[r²SCAN] H at the fcc Cu Σ5 (210)[001] symmetric tilt GB, site of lowest segregation energy, one solute atom per 0.86 nm²: shortest H-Cu distance from the solute = 1.81 Å, Bader charge of the H solute = -0.29 e, Voronoi volume of the H solute = 7.1 Å³
[r2SCAN+rVV10//rev-vdW-DF2] the reaction MoOI3* → MoOI2* + I* on Mo(110) precovered with 8.0 O per nm², 1.12 nm² cell (remark: the same calculation in rev-vdW-DF2 missed its lab check on clean surfaces' barriers; the barrier may be too high, as the path starts above the reactants' lowest state; the saddle has no imaginary mode on a rigid slab; the layer rearranges into a higher form than its reference, and a lower one may exist): energy of the transition state less that on the clean surface, both relative to the gas = 2.77 eV
[harmonic transition-state theory on RPBE//rev-vdW-DF2] decomposition of surface-bound CHCHCHCCHCO to surface-bound CCHCHCCHCO and hydrogen adatom on Ir(111): log10 of the forward rate constant in s⁻¹ (200 °C) = 11.1, log10 of the forward rate constant in s⁻¹ (300 °C) = 11.6, log10 of the forward rate constant in s⁻¹ (400 °C) = 11.9, log10 of the backward rate constant in s⁻¹ (300 °C, per site at unit coverages) = 8.5
[HSE] O on N's site in a stack of amorphous HfO2 and amorphous SiO2 between TiN(001) electrodes with 1.7 more O per nm², 4.2 Å inside the electrode from interface 1 (with the amorphous HfO2), at a site bonded to 6 Ti, 8.6×10¹³ per cm² (remark: one site in one model): Bader charge of the O atom = -1.50 e
[transition-state theory on r2SCAN+rVV10] methylated a-SiO2 slab modeling SiOCH, bearing 2.8 Si-CH3 groups and 1.4 OH groups per nm², reaction O-[C4H12NSi]* + Hf(NMe2)4 → O-Hf(NMe2)3* + [C4H12NSi]NMe2 (Hf(NMe2)4 = tetrakis(dimethylamido)hafnium) at a full inhibitor layer of bis(dimethylamino)dimethylsilane (bound by SiMe2(NMe2)2 + H* → SiC4H12N* + C2H7N; 0.7 per nm²), 10 Pa gas pressure, 1.45 nm² cell (remark: not checked against measurements; one patch of a glass that a learned potential made; the slab may have a lower form; with estimated vibrations): log10 of the net rate per site in s⁻¹, ignoring competing reactions (150 °C) = -21.4, log10 of the net rate per site in s⁻¹, ignoring competing reactions (250 °C) = -18.4, log10 of the net rate per site in s⁻¹, ignoring competing reactions (350 °C) = -16.3
[scalar-relativistic r2SCAN] pair of neutral Be and Nb atoms in vacuum, most stable electronic state found: energy of the next electron configuration found above the lowest (0.45 Å apart) = 0.44 eV, energy of the next electron configuration found above the lowest (1.3 Å apart) = 0.45 eV, energy of the next electron configuration found above the lowest (1.4 Å apart) = 0.05 eV, energy of the next electron configuration found above the lowest (1.5 Å apart) = 0.07 eV, energy of the next electron configuration found above the lowest (1.6 Å apart) = 0.06 eV, energy of the next electron configuration found above the lowest (1.8 Å apart) = 0.13 eV
[RPBE//rev-vdW-DF2] NiI2* → NiI* + I* on Ni/Si-terminated NiSi(111): activation barrier from the adsorbed reactant = 0.05 eV
[r²SCAN] interfacial In in the Cu(111)/TaN(111) coincidence cell (rocksalt TaN terminated by Ta), Γ = 1/0.72 atoms/nm², 13:9 interface supercell, twisted by 13.9°, TaN lattice strained -2.3% and -2.3% (remark: not checked against measurements; an idealized interface, with no sites tried inside the TaN; the partner has distorted; the conductor would break within itself first): free-surface segregation energy from a substitutional site in bulk Cu (negative if bound) (solute on the TaN fracture surface) = -1.14 eV
[r2SCAN on r2SCAN+rVV10 geometries] 2H-MoSe2 (space group P63/mmc) with Ta replacing 3.12% of the Mo atoms (5.0×10²⁰ cm⁻³), bulk layered structure, periodically repeated neutral impurities, r2SCAN+rVV10 lattice of the pure host, spin-orbit coupling not included (remark: not checked against measurements): Fermi level below the valence band edge (undoped host with as many holes in rigid bands) = 0.240 eV, density of states at the Fermi level (undoped host with as many holes in rigid bands) = 3.3e+21 per eV per cm³
[r2SCAN+rVV10//rev-vdW-DF2] reaction RhCp(CO)2* + H* → Rh(CO)2* + CpH* on Al/Rh-terminated RhAl(110) (remark: the same calculation in rev-vdW-DF2 missed its lab check; the saddle has no imaginary mode on a rigid slab; the saddle is only one stage's, and another may be higher; the barrier may be too low, as DFT didn't follow the whole path; DFT didn't follow the whole path): activation barrier from the separately adsorbed reactants = 1.17 eV
[DLPNO-CCSD(T)/CBS//B3LYP-D4 plus ωB97M-V/SMD solvation] HF-assisted hydrolysis of the Si–F bond in Si(OH)2F-F in aqueous solution, microsolvated by 3 extra waters, 1 mol/L etchant, associative route (remark: this method missed its lab check): Gibbs energy of the reactant complex relative to the separated reactants (25 °C) = 18.0 kJ/mol, Gibbs energy of the first transition state relative to the separated reactants (Si-O forms and H transfer, 25 °C) = 37.4 kJ/mol, Gibbs energy of the intermediate relative to the separated reactants (adduct, 25 °C) = 31.3 kJ/mol, Gibbs energy of the second transition state relative to the separated reactants (Si-F breaks and 4 H transfers, 25 °C) = 70.7 kJ/mol, Gibbs energy of the product complex relative to the separated reactants (25 °C) = 47.5 kJ/mol
[B2GP-PLYP-D3(BJ)//ωB97X-D3(BJ)] gas-phase reaction e + WOI2 → WI2 + O⁺ + 2e (remark: not checked against measurements): thermochemical threshold energy at 0 K = 21.56 eV
[HSE06-D3(BJ) on r2SCAN+rVV10 geometries] one B atom on free-standing monolayer h-BN with a single N vacancy, the relaxed defect's two sides differ, and one is called the upper (remark: r2SCAN+rVV10 missed the one such barrier measured; changing places with one of the sheet's atoms may be far easier; partly strain, at r2SCAN+rVV10's lattice constant): energy relative to the free atom (at the transition state for passing through) = -7.12 eV, energy relative to an adatom on the pristine sheet (at the transition state for passing through) = -6.53 eV
[rev-vdW-DF2] reaction TiCpCl3* → TiCpCl2* + Cl* on Al-terminated γ-TiAl(110) (remark: this method missed its lab check; only an estimate, as no saddle converged): activation barrier from the adsorbed reactant = 0.16 eV, energy of the transition state relative to the gas-phase reactant = -0.76 eV
[LAK + Boltzmann transport with a constant mean free path] C36 TiCr2, DFT-r2SCAN optimised crystal structure (remark: the same calculation in r2SCAN missed its lab check; the mean Hall coefficient's sign depends on the scattering that is assumed): ordinary weak-field Hall coefficient at 295 K (negative if electron-like) (field along a) = -2.54 ×10⁻¹⁰ m³/C, ordinary weak-field Hall coefficient at 295 K (negative if electron-like) (field along c) = 3.77 ×10⁻¹⁰ m³/C, ordinary weak-field Hall coefficient at 295 K (negative if electron-like) (averaged over directions) = -0.435 ×10⁻¹⁰ m³/C
[r2SCAN+rVV10] lone iron atom on a free-standing one-layer 1T-PtS2 membrane with one missing S atom in the top face, at the site where it settles coming from above: Bader charge of Fe = 0.74 e, Hirshfeld moment of Fe = 2.79 μB, net spin moment = 2 μB, shortest Fe-Pt distance = 2.41 Å